DFT results

Compound; Symmetry; System; Method; Remark; Effective mass of electrons [mₑ]; experiment
titanic chloride (TiCl4); P2/c, no. 13; -; PBE+D3(BJ); doubtful; 3.79; -
AlGa2PAs2; Imm2, no. 44; +1% biaxial strain in the (001) plane; mBJ; -; 0.13; -
lonsdaleite silicon; -; +0.5% biaxial strain in the (10-10) plane; SCC-DFTB (tight binding); -; 0.10; unstrained Si (phase not stated): electron mass = 0.19 m_e (light electrons (smaller of two masses))
titanium orthosilicate (TiSiO4); Cmmm, no. 65; -; DFT (PBE); -; 0.83; -
Ge7Si3; R3m; -1% uniaxial strain along [11-20]; DFT (PBEsol); doubtful: the gap is so narrow that the bands may be inverted; 0.28; -
MgSnO2; P4/nmm, no. 129; -; rev-vdW-DF2; -; 0.48; -
SrZn2P2; P-3m1; +4.5% shear strain between [11-20] and [0001]; DFT (PBEsol); doubtful; 0.32; -
AlGaAg2Te4; I-4, no. 82; -; DFT (PBEsol); -; 0.08; -